Computed values

KNi2Se2 [I4/mmm], on the lattice of KNi2S2 by SevenNet-l3i5 (machine-learned potential) => G<sub>Hill</sub> 10.64 GPa, Hill Young's modulus E<sub>H</sub> 29.52 GPa, elastic modulus C<sub>11</sub> 63.61 GPa, elastic modulus C<sub>12</sub> 55.27 GPa, elastic modulus C<sub>13</sub> 41.59 GPa, elastic modulus C<sub>33</sub> 39.02 GPa
HfPt8 [I4/mmm] by MACE-MPA-0 (machine-learned potential) => G<sub>Hill</sub> 71.41 GPa, Hill Young's modulus E<sub>H</sub> 195.0 GPa, elastic modulus C<sub>11</sub> 347.8 GPa, elastic modulus C<sub>12</sub> 172.4 GPa, elastic modulus C<sub>13</sub> 207.1 GPa, elastic modulus C<sub>33</sub> 300.3 GPa
BiAsTe [Pnma] by PET-MAD-S 1.6 (machine-learned potential) => G<sub>Hill</sub> 16.73 GPa, Hill Young's modulus E<sub>H</sub> 39.97 GPa, Voigt-Reuss-Hill Poisson ratio ν<sub>VRH</sub> 0.194, longitudinal wave speed c<sub>L</sub> in a polycrystal 2.470 km/s, speed of sound (shear waves, polycrystal) 1.522 km/s, Debye temperature from elastic constants 158.2 K
MnScGe [P4/nmm, tetragonal] by DFT-r2SCAN (remark: doubtful) => G<sub>Hill</sub> 68.11 GPa, Hill Young's modulus E<sub>H</sub> 163.8 GPa, elastic modulus C<sub>11</sub> 161.6 GPa, elastic modulus C<sub>12</sub> 72.77 GPa, elastic modulus C<sub>13</sub> 40.11 GPa, elastic modulus C<sub>33</sub> 196.1 GPa
VW<sub>2</sub>ZrC<sub>4</sub> [C2/m, monoclinic] by MACE-MPA-0 (machine-learned potential) => G<sub>Hill</sub> 152.5 GPa, Hill Young's modulus E<sub>H</sub> 392.2 GPa, Voigt-Reuss-Hill Poisson ratio ν<sub>VRH</sub> 0.286, longitudinal wave speed c<sub>L</sub> in a polycrystal 6.855 km/s, speed of sound (shear waves, polycrystal) 3.755 km/s, Debye temperature from elastic constants 565.6 K
Na<sub>2</sub>TiF<sub>6</sub> (sodium hexafluorotitanate) [P-31m, trigonal] by PET-MAD-S 1.6+D3(BJ) (machine-learned potential) => G<sub>Hill</sub> 27.30 GPa, Hill Young's modulus E<sub>H</sub> 70.01 GPa, elastic modulus C<sub>11</sub> 78.09 GPa, elastic modulus C<sub>12</sub> 32.64 GPa, elastic modulus C<sub>13</sub> 43.53 GPa, elastic modulus C<sub>33</sub> 91.27 GPa
SnGeSeTe [R3m] by MACE-MPA-0 (machine-learned potential) => G<sub>Hill</sub> 13.57 GPa, Hill Young's modulus E<sub>H</sub> 35.12 GPa, elastic modulus C<sub>11</sub> 64.09 GPa, elastic modulus C<sub>12</sub> 20.16 GPa, elastic modulus C<sub>13</sub> 22.02 GPa, elastic modulus C<sub>33</sub> 26.05 GPa
Mg2SnSiN4 [I-42m] by MACE-MPA-0+D3(BJ) (machine-learned potential) => G<sub>Hill</sub> 73.87 GPa, Hill Young's modulus E<sub>H</sub> 189.7 GPa, elastic modulus C<sub>11</sub> 196.0 GPa, elastic modulus C<sub>12</sub> 127.0 GPa, elastic modulus C<sub>13</sub> 111.9 GPa, elastic modulus C<sub>33</sub> 221.9 GPa
Sn<sub>2</sub>Cu<sub>3</sub>Pd<sub>4</sub> [C2/m, monoclinic] by PET-OMat-S (machine-learned potential) => G<sub>Hill</sub> 38.75 GPa, Hill Young's modulus E<sub>H</sub> 106.3 GPa, Voigt-Reuss-Hill Poisson ratio ν<sub>VRH</sub> 0.372, longitudinal wave speed c<sub>L</sub> in a polycrystal 4.313 km/s, speed of sound (shear waves, polycrystal) 1.946 km/s, Debye temperature from elastic constants 262.6 K
MoGe<sub>2</sub> (molybdenum digermanide) [P6<sub>2</sub>22, hexagonal] by DFT-PBEsol => G<sub>Hill</sub> 114.5 GPa, Hill Young's modulus E<sub>H</sub> 283.3 GPa, elastic modulus C<sub>11</sub> 318.8 GPa, elastic modulus C<sub>12</sub> 75.93 GPa, elastic modulus C<sub>13</sub> 116.5 GPa, elastic modulus C<sub>33</sub> 373.0 GPa
Ag<sub>2</sub>SrS<sub>2</sub> [I4/mmm, tetragonal] by PET-OMAD-S (machine-learned potential) => G<sub>Hill</sub> 21.75 GPa, Hill Young's modulus E<sub>H</sub> 59.05 GPa, elastic modulus C<sub>11</sub> 111.0 GPa, elastic modulus C<sub>12</sub> 54.43 GPa, elastic modulus C<sub>13</sub> 45.29 GPa, elastic modulus C<sub>33</sub> 110.7 GPa
Pd<sub>4</sub>Pt<sub>2</sub>Cu<sub>2</sub>Co [Imm2, orthorhombic] by PET-OMat-S (machine-learned potential) => G<sub>Hill</sub> 61.12 GPa, Hill Young's modulus E<sub>H</sub> 164.0 GPa, Voigt-Reuss-Hill Poisson ratio ν<sub>VRH</sub> 0.342, longitudinal wave speed c<sub>L</sub> in a polycrystal 4.430 km/s, speed of sound (shear waves, polycrystal) 2.173 km/s, Debye temperature from elastic constants 299.4 K